1. bare Cu(110) slab, reaction RuO4 → RuO3* + O*, 1.08 nm² cell: rev-vdW-DF2//r²SCAN+rVV10 (remark: not checked against measurements) reaction energy with the products still adsorbed and the surface annealed, referenced to the separated reactants -3.66 eV
2. bare W(110) slab, reaction Mo(cht)(CO)3 → C10H7MoO3* + H* (by C-H scission; Mo(cht)(CO)3 = tricarbonyl(cycloheptatriene)molybdenum) at a full inhibitor layer of butanal (bound by butanal → C4H7O* + ½ H2; 4.0 per nm²), 1.48 nm² cell, gas at 10 Pa: transition-state theory on rev-vdW-DF2//r²SCAN+rVV10 (remark: not checked against measurements; with estimated vibrations) log10 of the rate constant from the adsorbed state in s⁻¹ at 250 °C -13.6
3. bare Ru(10-10), MoCl5 adsorbed on a full inhibitor layer of aniline (bound by aniline → C6H6N* + ½ H2; 3.3 per nm²), less one molecule per cell,, 0.92 nm² cell: transition-state theory on optB88-vdW//r²SCAN+rVV10 (remark: not checked against measurements; its electronic state is in doubt; r2SCAN+rVV10's magnetism here may be an artefact; with estimated vibrations) Arrhenius activation energy E_a,des for desorption of the intact molecule, T = 400 °C 2.89 eV, log10 of the rate constant for non-dissociative desorption in s⁻¹ at 250 °C -9.1, log10 of the rate constant for non-dissociative desorption in s⁻¹ at 400 °C -2.8, log10 of the rate constant for non-dissociative desorption in s⁻¹ at 550 °C 1.1
4. a-Si3N4 with 4.3 NH2/nm² and 4.3 NH/nm², reaction [C9H21NO3Si]H* + Hf(NMe2)4 → [C9H21NO3Si]Hf(NMe2)3* + HNMe2 (Hf(NMe2)4 = tetrakis(dimethylamido)hafnium) at a full inhibitor layer of (3-aminopropyl)triethoxysilane (bound by APTES → SiC9H22NO3* + H*; 1.7 per nm²), 1.16 nm² cell: rev-vdW-DF2//r²SCAN+rVV10 (remark: not checked against measurements; its edge-sharing tetrahedra may be unusually reactive; one patch of a glass that a learned potential made; the reference layer relaxed to a lower form; the slab has a lower form) energy change of reaction from isolated reactants to adsorbed products -0.13 eV